DFT results

GeSiO4 in No. 4, at the lattice parameters of SnSiO4 by PBE0 -> calculated bandgap 6.7 eV
LiBiZr2O6 in No. 25 by HSE06@PBE -> calculated bandgap 4.1 eV
CoSbO3 in No. 99, biaxially strained by -1.6% in the (001) plane by rev-vdW-DF2 -> calculated bandgap 0.5 eV
W2N in No. 162, biaxially strained by +2% in the (0001) plane by GGA-PBE -> calculated bandgap 0.0 eV
AlB6N6P in No. 42 by PBE+D3(BJ) -> calculated bandgap 0.0 eV
H4CoO2Cl2 in C2/m by HSE03 -> calculated bandgap 4.1 eV
Si3CO8 in No. 65 by HSE06@PBE -> calculated bandgap 4.1 eV
WO3 in No. 221, biaxially strained by +1% in the (001) plane by GW (G0W0 from PBE) -> calculated bandgap 1.0 eV; vs expt.: unstrained WO3 (P21/c): band gap 2.7 eV (indirect)
MoSeTe, sheet by HSE -> calculated bandgap 1.8 eV
Sn4S2SeTe in Pm, +1% biaxial strain in the (100) plane, other dimensions held by GLLB-SC -> calculated bandgap 0.9 eV
YSc3InN5 in No. 65 by r2SCAN+rVV10 -> calculated bandgap 0.7 eV
CoFePt2Ni4 in Pmmm, +0.8% biaxial strain in the (001) plane by LDA -> calculated bandgap 0.0 eV
NaMgHBr2 in Pmmm, at 0.5 GPa by GW (G0W0 from PBE) -> calculated bandgap 5.7 eV
W3MoTeSe7 in No. 6, biaxially strained by +3% in the (001) plane by r2SCAN0 -> calculated bandgap 0.0 eV
PbMgS2 in No. 160, at 6 GPa by PBE0@PBE -> calculated bandgap 2.2 eV
Ba2HfPbO6 in No. 123 by GGA-PBE -> calculated bandgap 0.3 eV